Computed values

Task: estimate the r²SCAN result for TiTaNi2Al2Si2 [Pmm2].
Answer: D_calc 6.922 g/cm^3, mean NN distance 2.541 Å, a-axis length 3.591 Å, b-axis lattice constant 3.767 Å, c 8.093 Å and mean separation ⟨d⟩ between aluminum and its 12 closest neighbors 2.764 Å

Q: What does PBEsol give for Mg_{Au} (q = 0) (site 4 of 5) in MgPd3Au12 [P4/mmm] (32-atom simulation cell)?
A: The DOS near E_F (about ±0.4 eV) is 0.318 states/eV per atom.